Computed values

triclinic Mg2Cd5FeSn4O16 (space group No. 1) / r2SCAN+U (remark: the magnetic order is undecided) / total magnetic moment per atom: 0.00 μB/atom